Relaxed structures from a DFT study of interstitial H in amorphous In-Y oxide (In:Y = 5:1)

They can include metastable forms and reference structures, such as a clean host or a free molecule. Learned potentials proposed many of the starting structures, and made any amorphous part.

A periodic cell (HIn50O90Y10, charge -1), relaxed in HSE06:
151
Lattice="12.6513 0 0 0 12.6513 0 0 0 12.6513" pbc="T T T"
In 4.084 2.383 0.031
In 7.213 10.312 0.009
O 11.572 10.388 0.004
In 10.928 5.776 0.061
O 1.219 12.036 0.075
O 9.981 3.827 0.179
O 8.98 9.199 0.247
O 3.099 9.645 0.203
O 8.115 12.152 0.177
O 6.531 8.077 0.265
In 10.272 12.134 0.259
O 3.557 4.402 0.41
O 6.057 3.069 0.815
O 5.444 10.725 0.935
In 7.053 1.153 0.971
In 2.062 5.878 1.003
In 4.562 8.352 0.996
Y 1.006 9.813 0.978
O 12.631 5.167 1.117
In 8.275 7.25 1.186
O 11.537 1.019 1.3
O 1.114 7.7 1.324
O 3.197 0.832 1.417
O 7.523 5.284 1.409
In 12.073 3.143 1.466
O 10.621 7.218 1.628
In 10.48 9.389 1.658
O 3.921 6.583 1.905
In 1.026 0.374 2.003
O 10.001 11.352 2.171
In 8.68 3.884 2.44
Y 5.284 4.613 2.358
O 8.533 1.662 2.541
O 1.851 11.142 2.538
In 12.489 6.944 2.792
O 6.075 0.369 2.868
O 0.92 2.537 2.924
O 10.665 3.66 2.888
O 12.113 9.313 2.924
O 8.373 8.213 3.038
O 4.993 8.872 3.033
In 5.711 10.896 2.968
In 10.371 0.583 3.103
O 4.06 2.91 3.136
In 4.023 0.877 3.338
O 1.604 5.832 3.295
O 6.883 3.598 3.688
O 12.405 12.621 3.715
In 2.356 3.945 3.846
O 5.778 6.093 4.064
O 9.025 5.319 4.239
In 6.525 8.039 4.196
H 3.788 4.986 4.282
Y 3.425 7.116 4.291
O 4.234 11.437 4.321
Y 7.192 1.617 4.505
In 11.632 10.662 4.454
O 11.524 6.65 4.583
In 9.622 7.418 4.578
In 2.152 11.002 4.556
O 2.393 0.645 4.74
O 6.805 10.213 4.703
O 10.64 1.77 4.841
O 9.967 11.896 4.813
O 2.204 8.884 4.945
Y 0.325 1.801 4.99
In 10.299 3.824 4.96
In 7.194 5.043 5.286
O 10.238 9.296 5.479
O 7.794 7.245 5.635
In 8.564 10.679 5.737
O 5.379 1.284 5.784
O 2.042 3.189 5.817
O 8.396 3.168 5.93
O 12.129 3.865 5.891
O 4.961 8.177 5.872
In 4.901 10.213 5.897
O 0.493 10.933 5.913
O 7.969 0.151 6.192
In 3.4 1.652 6.34
O 2.959 6.288 6.371
In 10.103 0.673 6.51
Y 11.815 6.017 6.662
In 1.494 9.124 6.962
O 3.104 10.506 6.967
O 12.314 1.27 7.066
O 9.953 7.048 7.438
O 12.596 7.858 7.429
In 6.455 0.65 7.543
In 2.459 4.621 7.539
O 7.031 5.188 7.476
O 5.667 11.223 7.55
O 8.36 9.591 7.558
O 10.635 11.626 7.636
O 4.046 3.135 7.718
In 4.176 7.357 7.724
In 7.791 7.368 7.661
Y 10.79 9.212 7.845
In 0.313 12.118 7.844
O 2.439 0.505 7.928
O 10.501 4.483 7.894
In 8.642 3.434 8.031
In 12.189 3.139 8.086
O 0.556 5.328 8.261
O 9.691 1.604 8.362
O 0.222 10.134 8.518
In 3.739 11.625 8.581
O 6.862 2.472 8.695
O 5.926 8.189 8.651
In 5.612 4.199 8.793
O 2.547 8.199 8.795
O 4.017 5.586 8.906
In 6.929 10.271 8.877
O 4.95 0.655 9.108
O 1.611 3.201 9.134
O 7.574 12.299 9.342
In 3.284 1.998 9.444
In 9.714 12.359 9.414
In 10.041 5.932 9.465
Y 0.525 7.193 9.66
O 8.291 7.237 9.675
O 11.055 7.921 9.809
O 0.141 12.344 9.948
O 10.183 10.369 10.027
O 11.842 2.743 10.113
O 8.906 4.209 10.07
O 3.804 10.819 10.427
In 6.515 1.175 10.489
O 4.578 3.262 10.607
In 12.273 10.421 10.591
In 6.352 7.529 10.726
O 7.264 9.54 10.741
In 0.642 4.127 10.835
O 6.133 5.434 10.778
O 11.756 5.612 10.783
In 2.971 8.96 10.775
In 9.391 8.6 10.925
In 9.998 2.608 11.053
In 3.948 5.346 11.104
O 10.406 0.556 11.185
O 1.87 5.795 11.247
O 0.925 8.909 11.163
O 2.809 1.141 11.284
In 0.668 0.965 11.416
O 4.311 7.496 11.425
O 7.919 2.174 11.659
Y 7.621 4.378 11.986
O 9.096 6.529 12.004
O 5.43 0.656 12.208
O 0.652 2.75 12.427
Y 3.605 11.874 12.471

A periodic cell (HIn50O90Y10, charge -1), relaxed in r2SCAN:
151
Lattice="12.6513 0 0 0 12.6513 0 0 0 12.6513" pbc="T T T"
In 7.225 10.251 0.004
O 9.596 3.883 0.087
O 3.103 9.628 0.142
O 6.569 8.076 0.225
O 9.02 9.175 0.267
In 10.296 12.048 0.285
O 3.625 4.385 0.397
In 10.917 5.552 0.351
O 8.164 12.031 0.404
O 5.995 2.995 0.841
In 2.139 5.887 0.899
In 4.59 8.38 0.945
Y 1.007 9.737 0.894
O 5.431 10.661 0.921
In 7.033 1.079 0.971
O 11.487 1.055 1.202
O 0.167 5.167 1.246
In 8.294 7.211 1.151
O 3.44 0.81 1.411
O 7.417 5.309 1.381
O 1.216 7.683 1.357
In 12.453 3.079 1.575
O 10.664 7.127 1.748
In 10.494 9.275 1.712
O 3.973 6.593 1.837
In 0.995 0.207 1.891
H 1.334 1.929 2.097
Y 5.249 4.649 2.283
O 10.275 11.281 2.269
In 8.631 3.879 2.429
O 10.695 3.966 2.371
O 8.545 1.676 2.506
O 1.839 11.062 2.485
O 6.06 0.416 2.867
In 12.607 6.97 2.864
O 12.192 9.211 2.927
In 5.682 10.941 2.95
In 10.385 0.681 3.045
O 4.974 8.865 3.033
O 8.407 8.108 3.054
In 4.059 1.091 3.378
O 3.847 3.231 3.386
O 1.835 6.014 3.456
O 0.349 3.41 3.634
O 6.822 3.576 3.599
O 12.422 0.044 3.684
O 5.593 6.015 4.093
In 6.533 7.981 4.134
In 2.213 4.198 4.237
Y 3.496 7.282 4.231
O 9.09 5.149 4.262
In 11.599 10.734 4.307
O 4.22 11.466 4.309
In 11.005 4.164 4.42
Y 7.255 1.624 4.502
In 2.157 11.05 4.532
O 11.584 6.34 4.597
O 6.82 10.197 4.647
O 2.388 0.725 4.688
O 10.604 2.027 4.698
In 9.643 7.311 4.729
O 9.952 12.046 4.756
O 2.211 8.921 4.908
Y 0.339 1.764 5.071
In 7.173 4.929 5.274
O 10.24 9.363 5.303
O 7.672 7.08 5.575
O 5.326 1.254 5.669
In 8.589 10.724 5.689
O 0.459 10.951 5.846
O 4.949 8.187 5.862
In 4.93 10.233 5.859
O 2.015 3.167 6.012
O 7.975 3.042 6.064
O 7.964 0.139 6.184
O 12.063 3.83 6.224
O 3.046 6.058 6.234
In 10.081 0.789 6.388
In 3.407 1.631 6.372
Y 11.748 5.964 6.886
In 1.503 9.138 6.925
O 3.087 10.552 6.887
O 12.24 1.194 7.03
O 9.915 7.189 6.975
O 12.608 7.873 7.361
In 6.443 0.712 7.478
O 7.022 5.211 7.542
O 8.362 9.553 7.478
O 5.685 11.24 7.508
O 10.558 11.626 7.511
In 4.194 7.273 7.649
In 7.823 7.324 7.612
In 2.394 4.577 7.665
Y 10.786 9.216 7.745
O 4.07 3.101 7.759
In 0.336 12.086 7.778
O 2.401 0.475 7.912
In 8.578 3.523 8.015
In 11.844 2.955 8.183
O 10.408 4.663 8.18
O 9.837 1.747 8.28
O 0.594 5.409 8.5
O 0.257 10.134 8.517
In 3.748 11.595 8.54
O 5.93 8.182 8.611
O 6.864 2.422 8.742
O 2.57 8.185 8.713
In 5.624 4.178 8.81
In 6.952 10.256 8.82
O 3.984 5.563 8.905
O 4.933 0.629 9.051
O 1.556 3.111 9.162
O 7.633 12.284 9.267
In 9.771 12.35 9.32
In 3.284 1.969 9.447
O 8.32 7.222 9.636
O 10.996 7.791 9.633
Y 0.495 7.259 9.7
In 9.937 5.801 9.933
O 10.259 10.332 9.94
O 0.041 12.443 9.868
O 8.73 4.055 10.137
O 11.774 2.72 10.252
In 6.519 1.072 10.44
O 3.877 10.789 10.388
O 4.601 3.236 10.626
In 12.322 10.517 10.588
In 0.637 4.209 10.747
O 6.129 5.437 10.738
In 6.393 7.53 10.667
In 3.011 8.938 10.705
O 7.343 9.547 10.702
In 9.47 8.616 10.906
O 11.766 5.628 11.044
In 3.975 5.356 11.091
O 10.313 0.461 11.171
In 9.893 2.515 11.164
O 0.951 8.96 11.157
O 2.813 1.081 11.268
O 1.917 5.863 11.27
In 0.648 1.052 11.351
O 4.355 7.508 11.4
O 7.853 2 11.736
Y 7.433 4.206 12.03
O 9.264 6.594 11.976
O 5.462 0.544 12.149
O 0.79 2.846 12.37
Y 3.633 11.842 12.45
In 4.081 2.333 12.624
O 11.559 10.304 12.618
O 1.188 11.994 12.595

A periodic cell (HIn50O90Y10, charge -1), relaxed in HSE06:
151
Lattice="12.6513 0 0 0 12.6513 0 0 0 12.6513" pbc="T T T"
O 9.705 3.897 0.022
In 7.242 10.248 0.018
O 6.579 8.076 0.243
O 3.134 9.624 0.165
In 10.947 5.59 0.306
O 9.038 9.174 0.261
In 10.29 12.075 0.274
O 3.619 4.372 0.374
O 8.169 12.042 0.379
O 6.03 3.007 0.841
In 2.117 5.887 0.853
Y 1.048 9.736 0.892
O 5.467 10.675 0.947
In 7.044 1.082 0.979
In 4.601 8.351 0.963
O 11.448 1.036 1.242
O 0.162 5.141 1.246
In 8.317 7.215 1.155
O 1.189 7.67 1.347
O 3.492 0.831 1.378
O 7.465 5.297 1.383
In 12.372 3.059 1.541
O 10.686 7.154 1.707
In 10.553 9.302 1.656
O 3.935 6.569 1.825
In 0.935 0.185 1.913
H 1.329 1.895 2.02
O 10.25 11.28 2.246
Y 5.246 4.655 2.272
O 10.646 3.935 2.391
O 8.517 1.674 2.54
In 8.597 3.884 2.496
O 1.82 11.065 2.502
O 6.027 0.414 2.885
In 12.599 6.976 2.867
O 12.19 9.219 2.934
O 4.967 8.845 3.035
In 5.652 10.932 2.975
In 10.349 0.656 3.069
O 8.376 8.041 3.076
In 4.03 1.111 3.338
O 3.831 3.243 3.347
O 1.796 6.024 3.541
O 0.321 3.344 3.589
O 6.784 3.584 3.612
O 12.395 0.028 3.7
O 5.576 6.01 4.095
In 6.512 7.968 4.146
In 2.163 4.151 4.156
O 9.074 5.124 4.304
Y 3.48 7.258 4.297
In 11.595 10.715 4.327
O 4.203 11.429 4.344
In 10.989 4.146 4.417
Y 7.199 1.629 4.522
In 2.154 11.026 4.532
O 11.549 6.338 4.575
O 2.4 0.747 4.667
O 10.6 2 4.718
In 9.617 7.304 4.741
O 6.804 10.186 4.65
O 9.943 12.011 4.762
O 2.218 8.92 4.948
Y 0.331 1.743 5.065
In 7.144 4.933 5.286
O 10.225 9.361 5.307
O 7.652 7.072 5.592
O 5.314 1.242 5.707
In 8.566 10.705 5.678
O 0.472 10.966 5.845
O 4.95 8.191 5.884
In 4.918 10.224 5.892
O 2.022 3.193 5.977
O 7.913 3.049 6.062
O 7.95 0.13 6.173
O 12.053 3.848 6.195
O 3.068 6.105 6.301
In 10.068 0.752 6.381
In 3.398 1.654 6.363
Y 11.749 5.986 6.863
O 3.095 10.533 6.947
O 12.241 1.19 7.024
O 9.916 7.21 6.967
In 1.503 9.147 6.952
O 12.603 7.886 7.364
In 6.443 0.703 7.485
O 8.36 9.561 7.482
O 5.689 11.227 7.532
O 10.557 11.638 7.539
O 7.015 5.213 7.555
In 7.828 7.323 7.618
O 4.087 3.114 7.741
In 2.41 4.588 7.663
In 4.198 7.289 7.691
Y 10.782 9.218 7.746
In 0.353 12.107 7.796
O 2.422 0.489 7.908
In 8.549 3.535 7.994
In 11.74 2.968 8.101
O 10.362 4.7 8.119
O 9.807 1.758 8.229
O 0.589 5.418 8.465
O 0.235 10.156 8.502
O 5.942 8.178 8.63
In 3.758 11.614 8.56
O 6.865 2.418 8.738
O 2.566 8.185 8.744
In 5.63 4.178 8.815
In 6.962 10.25 8.831
O 4.014 5.565 8.927
O 4.955 0.627 9.065
O 1.67 3.175 9.203
O 7.639 12.281 9.277
In 9.758 12.341 9.327
In 3.335 1.988 9.446
O 8.325 7.222 9.632
O 10.997 7.802 9.632
Y 0.496 7.246 9.69
In 9.948 5.803 9.906
O 0.11 12.423 9.9
O 10.259 10.333 9.964
O 11.758 2.777 10.13
O 8.745 4.066 10.11
In 6.556 1.093 10.443
O 3.84 10.803 10.402
O 4.654 3.236 10.62
In 12.321 10.501 10.576
In 0.624 4.195 10.704
In 6.396 7.522 10.681
In 3.016 8.945 10.721
O 7.335 9.543 10.715
O 6.148 5.442 10.788
In 9.46 8.606 10.895
O 11.784 5.649 11.005
O 10.327 0.478 11.148
In 9.931 2.533 11.118
In 3.989 5.35 11.092
O 0.957 8.962 11.151
O 2.865 1.102 11.272
O 1.919 5.837 11.27
In 0.743 1.008 11.37
O 4.358 7.511 11.403
O 7.889 2.02 11.735
Y 7.504 4.217 12.032
O 9.268 6.602 11.968
O 5.505 0.552 12.141
O 0.653 2.816 12.321
Y 3.675 11.851 12.463
In 4.143 2.341 12.612
O 11.598 10.351 12.624
O 1.243 11.995 12.631

A periodic cell (HIn50O90Y10, charge -1), relaxed in r2SCAN:
151
Lattice="12.6513 0 0 0 12.6513 0 0 0 12.6513" pbc="T T T"
In 7.166 10.268 0.035
O 8.043 12.122 0.129
In 10.958 5.766 0.173
O 8.971 9.182 0.25
O 3.049 9.617 0.172
In 10.193 12.076 0.227
O 9.961 3.834 0.26
O 6.521 8.081 0.274
O 3.598 4.409 0.398
O 6.02 3.066 0.779
In 2.042 5.825 0.943
In 7.026 1.139 0.996
In 4.53 8.375 0.964
Y 0.97 9.768 0.959
O 5.383 10.708 0.961
O 11.424 1.002 1.169
In 8.29 7.25 1.184
O 0.017 5.194 1.272
O 3.248 0.963 1.426
In 12.063 3.119 1.441
O 7.492 5.314 1.376
O 1.176 7.671 1.458
O 10.595 7.22 1.667
In 10.431 9.377 1.727
In 1 0.359 1.928
O 3.841 6.604 1.853
Y 5.261 4.684 2.191
O 9.926 11.329 2.165
In 8.697 3.898 2.422
O 1.99 11.162 2.392
O 8.552 1.634 2.53
O 0.811 2.297 2.741
O 5.975 0.468 2.876
O 10.704 3.825 2.865
In 12.46 6.964 2.86
O 12.145 9.301 2.91
In 10.424 0.579 3.048
O 4.879 8.891 3.037
In 5.572 10.98 2.995
O 8.358 8.168 3.082
In 3.977 1.23 3.351
O 4.098 3.301 3.472
O 1.671 5.906 3.534
O 6.913 3.591 3.571
O 12.445 12.502 3.659
O 5.496 6.082 3.982
H 1.491 5.116 4.057
In 6.464 8.019 4.126
Y 3.395 7.303 4.161
O 8.939 5.314 4.291
In 11.628 10.673 4.445
O 4.186 11.472 4.426
Y 7.22 1.634 4.487
In 2.107 11.084 4.452
O 11.5 6.539 4.614
O 2.386 0.7 4.699
O 10.779 1.837 4.719
O 6.757 10.207 4.662
In 9.564 7.362 4.776
O 9.945 11.95 4.754
Y 0.489 2.043 4.869
In 10.321 3.875 4.932
O 2.174 8.951 4.903
In 7.087 4.955 5.324
In 4.32 4.206 5.4
O 10.219 9.351 5.397
O 7.567 7.147 5.623
In 8.531 10.716 5.676
O 5.347 1.32 5.774
O 4.858 8.167 5.836
O 8.467 3.095 5.925
O 2.256 3.253 5.883
In 4.887 10.209 5.919
O 0.52 10.924 5.912
O 12.118 3.865 6.014
O 7.988 0.169 6.182
O 3.18 5.982 6.209
In 10.179 0.708 6.37
In 3.339 1.486 6.428
Y 11.801 6.005 6.749
O 12.416 1.231 6.916
In 1.499 9.173 6.952
O 9.903 7.148 7.06
O 3.131 10.473 7.054
O 12.61 7.884 7.372
In 6.463 0.671 7.528
O 8.377 9.577 7.496
O 5.708 11.231 7.545
O 10.668 11.631 7.536
In 7.809 7.327 7.642
In 2.363 4.536 7.675
O 7.201 5.143 7.658
In 4.191 7.291 7.673
O 4.099 3.061 7.761
Y 10.782 9.227 7.772
In 0.351 12.104 7.79
O 2.434 0.418 8.012
In 8.656 3.47 8.038
O 10.498 4.602 8.049
In 11.951 2.93 8.104
O 9.931 1.711 8.242
O 0.597 5.407 8.41
O 5.927 8.171 8.616
O 0.253 10.127 8.558
O 6.933 2.415 8.746
In 3.804 11.571 8.651
In 5.656 4.167 8.815
O 2.552 8.138 8.756
O 3.993 5.546 8.89
In 6.991 10.268 8.85
O 4.989 0.62 9.144
O 1.565 3.097 9.131
O 7.68 12.299 9.282
In 9.824 12.384 9.316
In 3.306 1.952 9.474
In 9.983 5.862 9.733
O 8.314 7.249 9.656
Y 0.499 7.259 9.659
O 10.985 7.84 9.666
O 0.021 12.434 9.876
O 10.226 10.36 9.96
O 11.808 2.727 10.182
O 8.882 4.104 10.166
In 6.602 1.051 10.52
O 3.85 10.791 10.504
O 4.564 3.275 10.608
In 12.302 10.505 10.611
In 0.638 4.174 10.743
In 6.365 7.536 10.692
In 2.964 8.938 10.749
O 7.284 9.54 10.731
O 6.137 5.435 10.772
O 11.784 5.655 10.906
In 9.424 8.638 10.909
In 3.951 5.364 11.088
O 10.352 0.514 11.151
In 9.986 2.56 11.19
O 0.903 8.927 11.194
O 2.78 1.104 11.288
O 1.878 5.833 11.282
In 0.613 1.037 11.37
O 4.329 7.5 11.408
O 7.919 2.115 11.755
Y 7.553 4.321 12.007
O 9.164 6.521 11.961
O 5.418 0.62 12.202
O 0.677 2.837 12.394
Y 3.563 11.866 12.542
In 4.076 2.376 12.603
O 11.527 10.345 12.644
O 1.159 12.039 12.647

A periodic cell (HIn50O90Y10, charge -1), relaxed in HSE06:
151
Lattice="12.6513 0 0 0 12.6513 0 0 0 12.6513" pbc="T T T"
In 7.178 10.268 0.044
O 1.199 12.056 0.035
O 10.029 3.824 0.233
In 10.979 5.765 0.166
O 8.983 9.178 0.23
O 3.072 9.623 0.18
O 8.051 12.119 0.157
In 10.196 12.101 0.223
O 6.527 8.09 0.282
O 3.599 4.412 0.382
O 6.027 3.063 0.791
In 2.027 5.841 0.912
Y 1 9.782 0.948
In 7.023 1.135 1.008
In 4.54 8.371 0.971
O 5.415 10.733 0.991
O 11.391 0.995 1.194
In 8.305 7.251 1.175
O 0.022 5.173 1.27
O 3.257 0.991 1.396
In 12.032 3.108 1.441
O 7.525 5.304 1.363
O 1.125 7.674 1.399
O 10.612 7.24 1.637
In 10.485 9.392 1.66
O 3.806 6.614 1.83
In 0.981 0.348 1.951
O 9.947 11.315 2.146
Y 5.254 4.702 2.186
O 1.985 11.164 2.412
In 8.662 3.895 2.454
O 8.522 1.616 2.556
O 0.781 2.282 2.74
O 5.918 0.482 2.9
O 10.657 3.79 2.866
In 12.455 6.998 2.853
O 12.152 9.318 2.899
O 4.878 8.89 3.035
In 5.532 10.988 3.029
In 10.403 0.562 3.057
O 8.335 8.107 3.087
In 3.944 1.314 3.301
O 4.08 3.358 3.476
O 6.894 3.593 3.571
O 1.646 5.978 3.554
O 12.43 12.494 3.662
O 5.485 6.113 3.935
H 1.46 5.192 4.074
In 6.461 8.014 4.123
Y 3.406 7.31 4.176
O 8.932 5.292 4.337
In 11.627 10.668 4.443
Y 7.18 1.64 4.503
In 2.116 11.069 4.455
O 4.176 11.412 4.492
O 11.488 6.572 4.598
O 2.418 0.722 4.668
O 10.785 1.809 4.729
O 6.75 10.195 4.664
In 9.546 7.354 4.779
O 9.94 11.931 4.753
Y 0.489 2.032 4.874
In 10.293 3.833 4.934
O 2.182 8.949 4.931
In 7.065 4.949 5.335
In 4.336 4.229 5.419
O 10.213 9.355 5.393
O 7.551 7.139 5.633
In 8.521 10.702 5.661
O 5.356 1.306 5.815
O 8.455 3.068 5.926
O 2.257 3.242 5.899
O 4.852 8.148 5.854
O 0.534 10.938 5.899
O 12.085 3.866 6.001
In 4.885 10.175 5.966
O 7.977 0.149 6.177
O 3.183 5.97 6.223
In 10.154 0.691 6.364
In 3.351 1.492 6.417
Y 11.787 6.016 6.727
O 12.429 1.246 6.926
O 9.899 7.166 7.047
In 1.488 9.18 6.96
O 3.149 10.417 7.129
O 12.605 7.884 7.375
In 6.47 0.656 7.538
O 8.377 9.583 7.493
In 7.813 7.314 7.645
O 5.712 11.214 7.573
O 10.672 11.652 7.55
In 2.365 4.526 7.684
O 7.214 5.135 7.689
In 4.182 7.283 7.687
O 4.104 3.059 7.766
Y 10.775 9.22 7.764
In 0.348 12.122 7.794
O 2.46 0.42 7.995
In 8.646 3.472 8.034
O 10.467 4.627 8.027
In 11.9 2.948 8.065
O 9.916 1.714 8.213
O 0.587 5.399 8.367
O 0.227 10.147 8.525
O 5.937 8.149 8.616
O 6.937 2.409 8.743
In 3.811 11.582 8.666
In 5.658 4.16 8.804
O 2.545 8.109 8.773
O 4.012 5.539 8.893
In 7.011 10.262 8.855
O 5.006 0.616 9.152
O 1.625 3.129 9.179
O 7.683 12.296 9.293
In 9.812 12.383 9.313
In 3.337 1.962 9.47
Y 0.503 7.232 9.644
In 9.99 5.856 9.738
O 8.322 7.25 9.657
O 10.988 7.835 9.666
O 0.071 12.413 9.901
O 10.22 10.353 9.955
O 11.793 2.761 10.115
O 8.894 4.103 10.166
In 6.618 1.069 10.519
O 3.814 10.802 10.512
O 4.6 3.277 10.604
In 12.292 10.483 10.578
In 0.628 4.152 10.743
In 6.361 7.534 10.69
In 2.967 8.941 10.748
O 7.268 9.54 10.736
O 6.144 5.446 10.804
O 11.796 5.655 10.897
In 9.421 8.629 10.894
O 10.339 0.52 11.132
In 3.959 5.364 11.082
In 10.01 2.568 11.175
O 0.912 8.933 11.159
O 2.819 1.112 11.282
O 1.881 5.803 11.276
In 0.683 1.005 11.378
O 4.33 7.507 11.398
O 7.931 2.122 11.755
Y 7.57 4.318 12
O 9.184 6.518 11.964
O 5.443 0.628 12.197
O 0.605 2.799 12.367
Y 3.595 11.878 12.545
In 4.109 2.39 12.588
O 11.555 10.379 12.623
